Calculated properties

Task: estimate the r²SCAN+D3(BJ) result for orthorhombic SiSe2 (+0.75% biaxial strain in the (001) plane).
Answer: electron band mass 0.71 m_0

Q: What does HSE06@PBE give for GeS2 in I-42d (on the lattice of SiS2)?
A: The calculated bandgap energy is 3.09 eV.
As measured, unstrained GeS2 (amorphous) has an optical gap of 3.07 eV.

Q: What does PBEsol give for an isolated sheet of C (-1.2% biaxial strain in its plane) (remark: without LO-TO splitting)?
A: The highest optical phonon frequency at Γ is 1651 cm⁻¹.

Q: What does vdW-DF-cx give for Ti8Si5Ge3 in P2/m (+3% uniaxial strain along [001])?
A: The DOS within ~0.4 eV of EF is 0.559 states/eV per atom.

Task: estimate the MACE-MPA-0 (machine-learned potential) result for ordered Ga0.5Al0.5 in R-3m.
Answer: heat of formation 0.02 eV per atom

Task: estimate the PBE result for Ti2PbSrO6 in P4mm.
Answer: hole effective mass (harmonic mean over directions) 0.506 m_0

Q: What does PET-OMat-S (machine-learned potential) give for CrMnF4 in Cmmm (remark: without LO-TO splitting)?
A: The highest optical phonon frequency at Γ is 477 cm⁻¹.

Task: estimate the r2SCAN result for HfZrSr2O6 in P4/mmm (on the lattice of Sr2ZrTiO6) (remark: doubtful).
Answer: hole effective mass (harmonic mean over directions) 1.250 m_0

Q: What does MS2 give for ReSSe in R3m (remark: doubtful: it includes the strain energy of another functional's geometry)?
A: The heat of formation is -0.13 eV per atom.

Task: estimate the PBE result for La in Im-3m.
Answer: DOS within ~0.2 eV of EF 2.753 states/eV per atom and mean Fermi speed 3.049 10⁵ m/s

Task: estimate the rev-vdW-DF2 result for Ru2SrBaO6 in Imm2.
Answer: DOS within ~0.2 eV of EF 0.505 states/eV per atom, spin polarisation in the vicinity of the Fermi level -9.65 % and largest single-site spin moment (m_max) 1.162 Bohr magnetons

Q: What does PBE give for ordered CoGa0.5Al0.5 in P4/mmm (+3% uniaxial strain along [110])?
A: The frequency of the lowest Γ-point optical mode (negative values denote imaginary frequencies) is 167.2 cm⁻¹.

Task: estimate the LDA result for WC-type MoN.
Answer: heat of formation -0.76 eV per atom
Experimentally, MoN (phase not stated) has a formation enthalpy of -70 kJ/mol.

Task: estimate the r2SCAN result for Al3InZn2O8 in R-3m.
Answer: heat of formation -2.61 eV per atom

Task: estimate the PBEsol result for CuNiCo in Imm2.
Answer: total magnetic moment per atom 0.75 μB per atom

Task: estimate the r2SCAN result for β-K2CO3 in C2/c (+0.5% uniaxial strain along [010]).
Answer: cell parameter a 5.590 Å, lattice parameter b 10.10 Å, unit cell dimension c 6.725 Å, density ρ 2.463 g/cc, average nearest-neighbour interatomic distance 1.773 Å and minimum distance from O to its nearest neighbors 1.297 Å
When unstrained K2CO3 (monoclinic, P21/c) is measured, the density is 2.43 g/cm³ (given as specific gravity).